Computed values

| formula | symmetry | method | height above the crystal of the lowest other structure that a search finds, as a learned potential, and not DFT, relaxes both [meV per atom] |
|---|---|---|---|
| Sc3BiSb2 | Immm | a learned potential | -5 |
| Sn2Ba6NBr | P21/c, No. 14 | a learned potential | 21 |